We ran a calculation of effective masses (r2SCAN on HSE06's structure, without spin-orbit coupling) on BaCuSbSe3 [P21/m] and found that its smallest principal effective mass of holes is 0.51 m_0, its splitting between the top two valence bands at the VBM is 0.32 eV, its minimum energy separation to the next conduction band for states near the CBM is 0.45 eV, its minimum splitting between the top two valence bands near the VBM is 0.13 eV and its average effective mass of the heavier carrier (r2SCAN) is 1.50 m_0.
When ilmenite-type ZnGeO3 [R-3] is calculated with a calculation of effective masses (r2SCAN on HSE06's structure, without spin-orbit coupling), the smallest principal effective mass of holes is 1.88 m_0, the hole effective mass in the heaviest direction is 4.86 m_0, the splitting between the top two valence bands at the VBM is 0.31 eV, the minimum energy separation to the next conduction band for states near the CBM is 3.67 eV and the minimum splitting between the top two valence bands near the VBM is 0.00 eV.
We ran a calculation of effective masses (r2SCAN on HSE06+D3's structure, without spin-orbit coupling) on HfSe2 [R-3m] and found that its smallest principal effective mass of holes is 0.41 m_0, its hole effective mass in the heaviest direction is 0.51 m_0, its splitting between the top two valence bands at the VBM is 0.00 eV, its minimum energy separation to the next conduction band for states near the CBM is 2.92 eV and its minimum splitting between the top two valence bands near the VBM is 0.00 eV.
We ran a calculation of effective masses (r2SCAN on HSE06's structure, without spin-orbit coupling) on ordered Mg0.5Zn0.5SnO3 [No. 146] and found that its smallest principal effective mass of holes is 2.10 m_0, its hole effective mass in the heaviest direction is 4.43 m_0, its splitting between the top two valence bands at the VBM is 0.26 eV, its minimum energy separation to the next conduction band for states near the CBM is 3.68 eV and its minimum splitting between the top two valence bands near the VBM is 0.02 eV.
We ran a calculation of effective masses (r2SCAN on HSE06's structure, without spin-orbit coupling) on SnP2S6 [R3] and found that its smallest principal effective mass of holes is 0.98 m_0, its splitting between the top two valence bands at the VBM is 0.08 eV, its minimum energy separation to the next conduction band for states near the CBM is 2.24 eV, its minimum splitting between the top two valence bands near the VBM is 0.04 eV and its average effective mass of the heavier carrier (r2SCAN) is 1.47 m_0.
We ran a calculation of effective masses (r2SCAN on HSE06+D3's structure, without spin-orbit coupling) on LiCaAs [No. 62] and found that its smallest principal effective mass of holes is 0.19 m_0, its hole effective mass in the heaviest direction is 0.80 m_0, its splitting between the top two valence bands at the VBM is 0.18 eV, its minimum energy separation to the next conduction band for states near the CBM is 0.00 eV, its minimum splitting between the top two valence bands near the VBM is 0.12 eV and its average effective mass of the heavier carrier (r2SCAN) is 0.52 m_0.
We ran a calculation of effective masses (r2SCAN on HSE06+D3's structure, without spin-orbit coupling) on Hg2SeBr2 [No. 119] and found that its smallest principal effective mass of holes is 0.72 m_0, its hole effective mass in the heaviest direction is 1.41 m_0, its splitting between the top two valence bands at the VBM is 0.00 eV, its minimum energy separation to the next conduction band for states near the CBM is 2.73 eV and its minimum splitting between the top two valence bands near the VBM is 0.00 eV.
When Ba2CaTeO6 [Fm-3m] is calculated with a calculation of effective masses (r2SCAN on HSE06's structure, without spin-orbit coupling), the smallest principal effective mass of holes is 2.49 m_0, the hole effective mass in the heaviest direction is 2.49 m_0, the splitting between the top two valence bands at the VBM is 0.00 eV, the minimum same-k energy spacing from the lowest conduction band to the next near the conduction band minimum in r²SCAN is 1.01 eV and the minimum splitting between the top two valence bands near the VBM is 0.00 eV.
When ordered BiSI0.5Cl0.5 [No. 25] is calculated with a calculation of effective masses (r2SCAN on HSE06+D3's structure, without spin-orbit coupling), the smallest principal effective mass of holes is 0.67 m_0, the hole effective mass in the heaviest direction is 0.73 m_0, the splitting between the top two valence bands at the VBM is 0.62 eV, the minimum energy separation to the next conduction band for states near the CBM is 0.00 eV and the minimum splitting between the top two valence bands near the VBM is 0.51 eV.
We ran a calculation of effective masses (r2SCAN on HSE06's structure, without spin-orbit coupling) on Rb2TlSbBr6 [No. 225] and found that its smallest principal effective mass of holes is 0.159 m_0, its hole effective mass in the heaviest direction is 0.159 m_0, its splitting between the top two valence bands at the VBM is 2.11 eV and its mean effective mass m* of the heavier charge carrier is 0.31 m_0.
When SrZn2P2 [No. 164] is calculated with r2SCAN+rVV10, the smallest principal effective mass of holes is 0.29 m_0, the hole effective mass in the heaviest direction is 0.69 m_0, the DOS effective mass md* for holes is 0.72 m_0, the splitting between the top two valence bands at the VBM is 0.00 eV, the minimum splitting between the top two valence bands near the VBM is 0.00 eV and the energy separation between the VBM and the opposite-spin valence band edge is 0.00 eV.
When ZnWO4 [P2/c] is calculated with a calculation of effective masses (r2SCAN on HSE06's structure, without spin-orbit coupling), the smallest principal effective mass of holes is 1.66 m_0, the hole effective mass in the heaviest direction is 3.84 m_0, the splitting between the top two valence bands at the VBM is 0.19 eV, the minimum energy separation to the next conduction band for states near the CBM is 0.67 eV and the minimum splitting between the top two valence bands near the VBM is 0.04 eV.
When Sr2BiTaO6 [No. 14] is calculated with a calculation of effective masses (r2SCAN on HSE06's structure, without spin-orbit coupling), the smallest principal effective mass of holes is 0.48 m_0, the hole effective mass in the heaviest direction is 0.73 m_0, the splitting between the top two valence bands at the VBM is 0.00 eV, the minimum energy separation to the next conduction band for states near the CBM is 0.23 eV, the minimum splitting between the top two valence bands near the VBM is 0.00 eV and the energy separation between the CBM and the opposite-spin conduction band edge is 0.00 eV.
We ran a calculation of effective masses (r2SCAN on HSE06's structure, without spin-orbit coupling) on Li3BiZn2O6 [C2/m] and found that its smallest principal effective mass of holes is 2.29 m_0, its hole effective mass in the heaviest direction is 4.87 m_0, its splitting between the top two valence bands at the VBM is 0.24 eV, its minimum energy separation to the next conduction band for states near the CBM is 3.90 eV and its minimum splitting between the top two valence bands near the VBM is 0.00 eV.
When CuSe2Br [P21/c] is calculated with a calculation of effective masses (r2SCAN on HSE06+D3's structure, without spin-orbit coupling), the smallest principal effective mass of holes is 0.81 m_0, the hole effective mass in the heaviest direction is 5.22 m_0, the splitting between the top two valence bands at the VBM is 0.12 eV, the minimum energy separation to the next conduction band for states near the CBM is 0.00 eV and the minimum splitting between the top two valence bands near the VBM is 0.00 eV.
When NaAcS2 [R-3m] is calculated with a calculation of effective masses (r2SCAN on HSE06's structure, without spin-orbit coupling), the smallest principal effective mass of holes is 1.48 m_0, the hole effective mass in the heaviest direction is 1.97 m_0, the splitting between the top two valence bands at the VBM is 0.20 eV, the minimum same-k energy spacing from the lowest conduction band to the next near the conduction band minimum in r²SCAN is 2.04 eV and the minimum splitting between the top two valence bands near the VBM is 0.04 eV.